Calculated properties

r2SCAN run on Al2TeS4 in I4/m finished: highest polar LO phonon frequency = 501 cm^-1
r2SCAN run on NaAgF4 in I4/mcm finished: highest polar LO phonon frequency = 621 cm^-1
r2SCAN and r2SCAN+rVV10 run on CH5ClNO3PZn in P2_1/c finished: highest polar LO phonon frequency = 3394 cm^-1
r2SCAN run on Ba3SrTa2O9 in P6_3/m finished: highest polar LO phonon frequency = 799 cm^-1
r2SCAN and HSE06 run on BaCe2ZnS5 in I4/mcm finished: highest polar LO phonon frequency = 392 cm^-1
r2SCAN run on Pb2Ti4O9F2 in C2/m finished: highest polar LO phonon frequency = 942 cm^-1
r2SCAN and r2SCAN+rVV10 run on CsPrS2 in R-3m finished: highest polar LO phonon frequency = 280 cm^-1
r2SCAN and r2SCAN+rVV10 run on RbYTe2 in P6_3/mmc finished: highest polar LO phonon frequency = 195 cm^-1
r2SCAN run on barium trimolybdate in P2_1/c finished: highest polar LO phonon frequency = 1003 cm^-1
r2SCAN and r2SCAN+rVV10 run on CdC10N2H8I2 in Cmmm (remark: has imaginary modes) finished: highest polar LO phonon frequency = 3205 cm^-1
r2SCAN and r2SCAN+rVV10 run on Ca2SnSe3 in P-3m1 finished: highest polar LO phonon frequency = 258 cm^-1
r2SCAN and r2SCAN+rVV10 run on AsTeSe2 in P1 finished: highest polar LO phonon frequency = 272 cm^-1
r2SCAN and r2SCAN+rVV10 run on cyclopentadienylcesium in Pnma finished: highest polar LO phonon frequency = 3215 cm^-1
r2SCAN run on LaBiCu2O2Se2 in P4mm finished: highest polar LO phonon frequency = 510 cm^-1
r2SCAN and r2SCAN+rVV10 run on SrLaAgTe3 in Cmcm finished: highest polar LO phonon frequency = 164 cm^-1
r2SCAN run on half-Heusler LuNiBi finished: highest polar LO phonon frequency = 187 cm^-1
r2SCAN run on dimagnesium silicate in P-3m1 finished: highest polar LO phonon frequency = 1085 cm^-1
r2SCAN run on BiSc3S6 in P21/m finished: highest polar LO phonon frequency = 385 cm^-1
r2SCAN+rVV10 and PBEsol+U run on MnN2S2 in P-1 finished: highest polar LO phonon frequency = 2401 cm^-1
r2SCAN run on LiCdPO4 in Pna2_1 finished: highest polar LO phonon frequency = 1156 cm^-1
r2SCAN and HSE06 run on CuAlF6 in R-3 finished: highest polar LO phonon frequency = 735 cm^-1
r2SCAN+U and HSE06 run on Y2MnGe4O12 in Cmme finished: highest polar LO phonon frequency = 881 cm^-1
r2SCAN and r2SCAN+rVV10 run on HfSnO3 in R-3 finished: highest polar LO phonon frequency = 668 cm^-1
r2SCAN+U and HSE06 run on Sr2MnWO6 in P2_1/c finished: highest polar LO phonon frequency = 741 cm^-1